scheelite HfGeO4 (001)/ferroelectric orthorhombic HfO2 (100) interface
functional: r²SCAN+rVV10
interface separation energy: 3.36 J m-2
shortest nearest-neighbour distance across the interface: 2.11 Å
interface dipole barrier: -0.40 eV